amorphous SiO₂ with 4.1 F/nm², ligand transfer F* + Si(CH3)3(NMe2) → NMe2* + SiF(CH3)3, which hands NMe2 to a top Si atom (originally bonded to 3 O and 1 F), surface unit cell of 1.45 nm²
functional: r2SCAN+rVV10
remark: this method missed its lab check on barriers; a higher saddle may lie on the way; one patch of a glass that a learned potential made; the surface is metastable, as it has a lower form
forward activation barrier starting from the adsorbed reactant: 1.08 eV
energy of the TS referenced to the separated reactants: 0.53 eV
reverse activation barrier relative to the adsorbed products: 1.09 eV
overall energy barrier, desorption included (largest energy rise from any state to any later state): 1.08 eV

Ge(100)-2×1 with both atoms of every dimer capped by a single H, reaction Ge-H* + WF6 → Ge-F* + WHF5 (ligand's swap with surface hydrogen), surface cell area 1.28 nm²
functional: r2SCAN+rVV10
remark: not checked against measurements; a higher saddle may lie on the way
surface reaction barrier from the adsorbed reactant, E_act: 0.97 eV
apparent barrier referenced to separated reactants: 0.62 eV
E_a,rev (from adsorbed products): 0.21 eV
overall activation energy, largest rise from any state to a later one, with desorption included: 1.64 eV